Computed values

Compound & Space group & Method & net magnetic moment μ [μ_B/atom] \\
\hline
O6SrTa2 & Pbam & DFT (r2SCAN) & 0.00 \\
Bi4Cd3Li2Pb & P4/mmm & DFT (r2SCAN) & 0.00 \\
O9P2Sn4 & I-4 & r2SCAN+rVV10 & 0.00 \\
Br2NbS2 & C2/m & r2SCAN+rVV10 & 0.00 \\
As2OsRh & Pmn2_1 & DFT-PBEsol & 0.00 \\
hexagonal CdCl3Cs & - & r2SCAN+rVV10 & 0.00 \\
B20 RhSi & P213 & DFT (r2SCAN) & 0.00 \\
CrLi2MoO4 & Imma & r2SCAN+U & 0.00 \\
IrPSb & P2_1/c & DFT (r2SCAN) & 0.00 \\
La2PdSb2 & P-6m2 & r2SCAN+rVV10 & 0.00 \\
AgAlMgSb2 & P-4m2 & DFT (r2SCAN) & 0.00 \\
PdSSe & Pca2_1 & DFT (r2SCAN) & 0.00 \\
PbBeO2 & C2221 & DFT (r2SCAN) & 0.00 \\
Br2CsInS & Cm & r2SCAN+rVV10 & 0.00 \\
Y2C2H3 & C2/m & DFT (r2SCAN) & 0.00 \\
LiBiF4 & I41/a & r2SCAN+rVV10 & 0.00 \\
BaPtSn & P2_13 & DFT (r2SCAN) & 0.00 \\
IO3 & R-3 & DFT (r2SCAN) & 0.00 \\
CaGePd & Pnma & DFT (r2SCAN) & 0.00 \\
Ac2RuZn & Fm-3m & DFT (r2SCAN) & 0.00 \\
BiBrCa4Se2 & Cmmm & r2SCAN+rVV10 & 0.00 \\
ThSeS & Pnma & DFT (r2SCAN) & 0.00 \\
NbP & Fm-3m & DFT (r2SCAN) & 0.00 \\
H2KO4P & I4cm & r2SCAN+rVV10 & 0.00 \\
CsTe2Y & R-3m & r2SCAN+rVV10 & 0.00 \\
Zr3N & P63/mmc & DFT-PBEsol & 0.00 \\
Br2NbO & Cm & r2SCAN+rVV10 & 0.00 \\
Hf2O5Sn & Amm2 & DFT (r2SCAN) & 0.00 \\
SiTc & Pm-3m & DFT (r2SCAN) & 0.00 \\
1T-PdSe2 & P-3m1 & DFT (LDA) & 0.00 \\
Pd2Sb & I4/mmm & DFT (r2SCAN) & 0.00 \\
CKNO & Amm2 & DFT-PBEsol & 0.00 \\